Q: What does r2SCAN shifted to the HSE06 gap give for yttrium disulfide (YS2) (space group Pnma)?
A: The refractive index at long wavelengths is 2.81, the electronic permittivity is 7.87, the refractive index at 589 nm is 3.07, the birefringence at long wavelengths is 0.372, the birefringence at 589 nm is 0.556 and the onset of direct absorption at 1 per μm is 2.72 eV.

Q: What does r2SCAN+rVV10 shifted to the HSE06 gap give for InCuSb2Se5 (space group Cmc2_1)?
A: The refractive index at long wavelengths is 3.76, the electronic permittivity is 14.1, the refractive index at 589 nm is 5.04, the birefringence at long wavelengths is 0.514, the birefringence at 589 nm is 1.474 and the onset of direct absorption at 1 per μm is 1.41 eV.

Q: What does r2SCAN+rVV10 shifted to the HSE06 gap give for C18H15AlCl3P (space group P-1)?
A: The refractive index at long wavelengths is 1.78, the electronic permittivity is 3.16, the refractive index at 589 nm is 1.82, the birefringence at long wavelengths is 0.118, the birefringence at 589 nm is 0.132 and the Abbe number is 24.

Task: estimate the r2SCAN+rVV10 shifted to the HSE06 gap result for C18H10ClN3O3 (space group P-1).
Answer: refractive index at long wavelengths 1.78, electronic permittivity 3.17, refractive index at 589 nm 1.83, birefringence at long wavelengths 0.340, birefringence at 589 nm 0.384 and Abbe number 23